Within r²SCAN+rVV10 on rescaled PBEsol geometries, cleavage fracture on a (0001) plane decorated with Ti_Co substitutional defects in Co (space group P6₃/mmc, #194) (Ti coverage 4.78 atoms nm⁻² or 1 per 4 primitive 1×1 cells, no net cell charge, cleavage through a 1.98 Å interlayer gap) (remark: the same calculation in PBEsol missed its lab check) is found to have a change in relaxed work of separation per Ti atom (bulk-to-surface segregation energy, negative if embrittling) of -0.15 eV and a relaxed (W_sep − W_sep,pure)/W_sep,pure of -2.2 %. Cleavage fracture on a (111) plane decorated with Ti_Al substitutional defects in Al (space group Fm3̄m, #225) (Ti coverage 3.63 atoms nm⁻² or 1 per 4 primitive 1×1 cells, no net cell charge, cleavage through a 2.30 Å interlayer gap) was studied in RPBE on rescaled r²SCAN geometries (remark: the same calculation in r2SCAN missed its lab check; may be of another magnetic state), where its change in relaxed work of separation per Ti atom (bulk-to-surface segregation energy, negative if embrittling) equals 0.34 eV and its relaxed (W_sep − W_sep,pure)/W_sep,pure equals 12.6 %. Within PBEsol on rescaled r²SCAN geometries, cleavage fracture on a (111) plane decorated with Ti_Cu substitutional defects in Cu (space group Fm3̄m, #225) (Ti coverage 4.52 atoms nm⁻² or 1 per 4 primitive 1×1 cells, no net cell charge, cleavage through a 2.06 Å interlayer gap) (remark: the same calculation in r2SCAN missed its lab check; may be of another magnetic state) is found to have a change in relaxed work of separation per Ti atom (bulk-to-surface segregation energy, negative if embrittling) of -0.08 eV and a relaxed (W_sep − W_sep,pure)/W_sep,pure of -1.8 %. Within RPBE on rescaled r²SCAN geometries, cleavage fracture on a (0001) plane decorated with Ti_Ru substitutional defects in Ru (space group P6₃/mmc, #194) (Ti coverage 3.95 atoms nm⁻² or 1 per 4 primitive 1×1 cells, no net cell charge, cleavage through a 2.13 Å interlayer gap) (remark: the same calculation in r2SCAN missed its lab check) is found to have a change in relaxed work of separation per Ti atom (bulk-to-surface segregation energy, negative if embrittling) of -0.18 eV and a relaxed (W_sep − W_sep,pure)/W_sep,pure of -2.3 %.